DFT results

Task: estimate the TM result for ordered AlAs0.4Sb0.6 (R-3m, rhombohedral) (uniaxial strain ∥ [0001]: +2%).
Answer: density of states N(E) averaged over approximately EF ± 0.2 eV 0.385 states/eV per atom

Q: What does DFT (PBEsol) give for TaNbIr6 (P-6m2) (+4.5% biaxial strain in the (0001) plane, other dimensions held)?
A: The density of states N(E) averaged over approximately EF ± 0.2 eV is 0.441 states/eV per atom, the elastic strain energy is 133.6 meV atom⁻¹ and the mean biaxial stress (tension positive) is 28.79 GPa.